NbRu5Si4 (P4/mmm), (101) surface, 8.6 Å film; GGA-PBEsol; surface energy σ: 3.00 J/m2
Pd3Ca2Sb2(1 0 0) surface (C2/m), 5.0 Å film; optB88-vdW (remark: doubtful: it includes the strain energy of another functional's geometry); surface energy σ: 0.86 J/m2
Al3IrRu2Sc3(10-10) surface (P-62m), 5.9 Å film; rev-vdW-DF2 (remark: doubtful: it includes the strain energy of another functional's geometry); surface energy σ: 1.83 J/m2
GaCoRuV(1 1 0) surface (F-43m), 6.2 Å film; GGA-PBEsol; surface energy σ: 2.24 J/m2
InAuLa(0 1 0) surface (Pnma), 9.6 Å film; HSE (remark: doubtful: it includes the strain energy of another functional's geometry); surface energy σ: 0.94 J/m2
Ta3Li2N5(1 0 0) surface (C2/m), 9.7 Å film; PET-MAD-S 1.6 (machine-learned potential); surface energy σ: 1.71 J/m2
Sr2AuIn3 (Cm), (010) surface, 9.7 Å film; HSE12 (remark: doubtful: it includes the strain energy of another functional's geometry); surface energy σ: 0.75 J/m2
GaFe4Hf5(1 0 1) surface (P4/mmm), 9.2 Å film; GGA-PBEsol (remark: doubtful); surface energy σ: 2.59 J/m2
FeIr2Ni8 (C2/m), (001) surface, 10.9 Å film; PET-OMat-S (machine-learned potential); surface energy σ: 2.71 J/m2
InCaF6(0 0 1) surface (Fm-3m), 8.6 Å film; HSE (remark: doubtful: it includes the strain energy of another functional's geometry); surface energy σ: 0.26 J/m2
Ir3Si2 (P-3m1), (11-20) surface, 6.0 Å film; HSE12 (remark: doubtful: it includes the strain energy of another functional's geometry); surface energy σ: 2.56 J/m2
ordered In0.5Ga0.5P(1 1 0) surface (Pmc2_1), 10.3 Å film; GGA-PBEsol; surface energy σ: 0.64 J/m2
NpSe (Fm-3m), (001) surface, 11.4 Å film; GGA-PBEsol; surface energy σ: 0.85 J/m2
ZnCdMg2Se4(0 1 0) surface (Cm), 10.4 Å film; r²SCAN+D3(BJ) (remark: doubtful: it includes the strain energy of another functional's geometry); surface energy σ: 0.53 J/m2
Sn2Pb3S3Se2(1 1 0) surface (I4mm), 11.8 Å film; SCAN (remark: doubtful: it includes the strain energy of another functional's geometry); surface energy σ: 0.14 J/m2
Ta2PdAl3 (P63/mmc), (10-10) surface, 4.5 Å film; GGA-PBEsol; surface energy σ: 2.32 J/m2
D024 Pt3Ti(0001) surface, 6.7 Å film; optB88-vdW (remark: doubtful: it includes the strain energy of another functional's geometry); surface energy σ: 2.04 J/m2
Al2Pt3Sc(10-10) surface (P6_3/mmc), 11.1 Å film; HSE12s (remark: doubtful: it includes the strain energy of another functional's geometry); surface energy σ: 2.10 J/m2
PdSrTe(1 1 0) surface (I4_1md), 18.8 Å film; PET-OMAD-S (machine-learned potential); surface energy σ: 0.57 J/m2
ZnSr4(1 0 1) surface (I4/m), 7.5 Å film; r²SCAN; surface energy σ: 0.49 J/m2
Co2Fe2Mn3(11-20) surface (R3m), 6.0 Å film; MEAM (force field); surface energy σ: 1.90 J/m2
Ni3HfGe2(10-10) surface (P6_3/mmc), 3.5 Å film; HSE (remark: doubtful: it includes the strain energy of another functional's geometry); surface energy σ: 1.77 J/m2
YSc2Al (P4mm), (110) surface, 11.7 Å film; HSE (remark: doubtful: it includes the strain energy of another functional's geometry); surface energy σ: 1.09 J/m2
ThSe(1 1 0) surface (Pm-3m), 5.1 Å film; PET-MAD-S 1.6 (machine-learned potential); surface energy σ: 0.80 J/m2